Simulation summary

With DFT (r2SCAN), we obtain for scheelite-type SrZnF4 (temperature: 300) a lattice thermal conductivity in its best direction at 300 K by the Boltzmann equation in r2SCAN of 1.96 W/(m K), a mean lattice thermal conductivity with one isotope of each element at 300 K by the Boltzmann equation in r2SCAN of 1.86 W/(m K), a share of the heat-carrying phonons' scattering that is by four-phonon collisions at 300 K by the Boltzmann equation in r2SCAN of 20 % and a free path beyond which half of the heat is carried at 300 K by the Boltzmann equation in r2SCAN of 5.9 nm.

Calculations on HgZn2S3 in Imm2, No. 44 with HSE06 with spin-orbit coupling yield an excess of the least direct gap over the band gap by HSE06 with spin-orbit coupling of 0.00 eV and a narrowing of HSE06's band gap by spin-orbit coupling of 0.01 eV.

Calculations on IrIn3 in Pnma, No. 62 with DFT (r2SCAN) yield a magnetic moment of 0.00 μB/atom.

Calculations on SrSb2 in Fd-3m, No. 227 (wavelength: 532, thickness: 10) with PBEsol, from the optical spectrum yield a plasma energy of the free electrons of 7.12 eV.

With Boltzmann equation in r2SCAN, we obtain for hexagonal lanthanum oxide a mean lattice thermal conductivity in r2SCAN at 300 K of 4.1 W/(m K).

With r2SCAN+U, we obtain for CoMnF4 in P4/mmm, No. 123 a magnetic moment of 0.33 μB/atom.

Calculations on AlSbI5 in C2 with r2SCAN+D4 yield a frequency of ¹²¹Sb's highest NQR line of 142.5 MHz.

Calculations on NbAl2B6 in P6/mmm, No. 191 with DFT-PBEsol yield a volume of 8.7 Å³/atom.

With DFT (r2SCAN), we obtain for CaPtRh2O6 in Cmcm, No. 63 a shear modulus of 46.5 GPa and a Young's modulus of 122 GPa.

With hybrid DFT (HSE06), we obtain for CsAg(OH)2 in C2 a computed least direct gap of 4.21 eV.

Calculations on Cs6S3Br7 in P2, No. 3 with r2SCAN+rVV10 yield a magnetic moment of 0.00 μB/atom.

Calculations on BaW2P2 in Amm2 with PET-MAD, harmonic, on a structure that the potential relaxed and DFT didn't yield a lowest optical phonon at Γ (negative if imaginary) by a learned potential of 60 cm⁻¹, a highest phonon at Γ without the LO shift by a learned potential of 367 cm⁻¹, a lowest phonon among the waves that double the cell (negative if imaginary) by a learned potential of 26 cm⁻¹, a most imaginary phonon (negative, or 0 if there is none) by a learned potential of 0 cm⁻¹, a top of the phonon spectrum by a learned potential of 376 cm⁻¹ and a mean phonon frequency by a learned potential of 195 cm⁻¹.